{"compound": "Ga-Zn-O in the amorphous phase (Ga:Zn at. ratio 1:5)", "system": "O atom (bonded to 1 Ga and 3 Zn; 3.66 Å from the defect) at interstitial H (charge -1; as a hydroxyl; nearest metals Zn at 2.5 Å, Zn at 2.5 Å, Zn at 2.6 Å, Zn at 2.6 Å and Zn at 2.9 Å)", "method": "DFT (r2SCAN)", "remark": "not checked against measurements; a learned potential made the glass; it may ionize in a larger cell; metals trap two of the electrons, and in HSE06 such forms are almost never as stable as charge +1; includes a lasting rearrangement of the glass; without the cell's charged background, about 0.2 eV higher per unit of positive charge; with the core hole its sign may differ", "initial-state O 1s core-level shift (CLS) from the mean O binding energy in the defect-free film [eV]": 0.36, "initial-state O 1s core-level shift (CLS) from the same atom's binding energy in the pristine structure [eV]": 0.00}